DFT results

1. BaAl2Te4 [I422]: DFT (r2SCAN) theoretical density 4.613 g/cm3, mean nearest-neighbor separation 2.779 Å, unit-cell edge length a 8.665 Å, c-axis lattice parameter 6.728 Å, mean distance between the barium site and the 8 closest atoms 3.645 Å
2. rhombohedral Cl<sub>6</sub>CsNa<sub>2</sub>Rh [R-3, rhombohedral]: DFT (r2SCAN) theoretical density 2.651 g/cm3, mean nearest-neighbor separation 2.555 Å, unit-cell edge length a 6.672 Å, c-axis lattice parameter 24.10 Å, mean distance between the sodium site and the 6 closest atoms 2.769 Å
3. triclinic Ba<sub>4</sub>Se<sub>3</sub>Sr<sub>2</sub>Te<sub>3</sub> [P-1, triclinic]: DFT (r2SCAN) theoretical density 4.865 g/cm3, mean nearest-neighbor separation 3.291 Å, unit-cell edge length a 8.245 Å, unit-cell parameter b 8.245 Å, c-axis lattice parameter 8.259 Å, average distance between Ba and its 6 nearest neighbours 3.397 Å
4. tetragonal LuMg<sub>2</sub>Y<sub>3</sub> [P4/mmm, tetragonal]: DFT (r2SCAN) theoretical density 4.671 g/cm3, mean nearest-neighbor separation 3.333 Å, unit-cell edge length a 3.707 Å, c-axis lattice parameter 12.68 Å, mean distance between the lutetium site and the 12 closest atoms 3.578 Å
5. monoclinic AsBi<sub>2</sub>ScSe<sub>4</sub>Te<sub>2</sub> [Cm, monoclinic]: r2SCAN+D3(BJ) theoretical density 6.530 g/cm3, mean nearest-neighbor separation 2.775 Å, unit-cell edge length a 19.72 Å, unit-cell parameter b 4.028 Å, c-axis lattice parameter 7.142 Å, β (conventional cell) 96.25 °
6. Na2AlGaSe4 [I-42m]: DFT (r2SCAN) theoretical density 4.114 g/cm3, mean nearest-neighbor separation 2.607 Å, unit-cell edge length a 7.628 Å, c-axis lattice parameter 6.362 Å, average distance between Al and its 4 nearest neighbours 2.413 Å, average distance between Ga and its 4 nearest neighbours 2.430 Å
7. WRuNi2 [I4/mmm]: DFT (r2SCAN) theoretical density 13.38 g/cm3, mean nearest-neighbor separation 2.573 Å, unit-cell edge length a 3.639 Å, c-axis lattice parameter 7.543 Å, shortest interatomic distance involving W 2.573 Å
8. monoclinic Se<sub>2</sub>Te<sub>4</sub>Zr<sub>3</sub> [Cm, monoclinic]: r2SCAN+rVV10 theoretical density 5.918 g/cm3, mean nearest-neighbor separation 2.780 Å, unit-cell edge length a 14.87 Å, unit-cell parameter b 3.922 Å, c-axis lattice parameter 9.483 Å, β (conventional cell) 107.0 °
9. tetragonal GePdZr<sub>2</sub> [P4/mmm, tetragonal]: DFT (r2SCAN) theoretical density 8.169 g/cm3, mean nearest-neighbor separation 2.903 Å, unit-cell edge length a 3.117 Å, c-axis lattice parameter 7.563 Å, mean distance between the germanium site and the 12 closest atoms 2.977 Å
10. cubic CuLaNi<sub>4</sub> [F-43m, cubic]: DFT (r2SCAN) theoretical density 8.649 g/cm3, mean nearest-neighbor separation 2.577 Å, unit-cell edge length a 6.950 Å, mean distance between the lanthanum site and the 16 closest atoms 2.916 Å
11. Hf2ZrNi [P4/mmm]: DFT (r2SCAN) theoretical density 11.05 g/cm3, mean nearest-neighbor separation 2.845 Å, unit-cell edge length a 3.191 Å, c-axis lattice parameter 7.480 Å, mean distance between the nickel site and the 8 closest atoms 2.751 Å
12. CaCdAsCl [R-3m]: r2SCAN+D3(BJ) theoretical density 4.447 g/cm3, mean nearest-neighbor separation 2.732 Å, unit-cell edge length a 4.355 Å, c-axis lattice parameter 35.85 Å, mean distance between the cadmium site and the 4 closest atoms 2.724 Å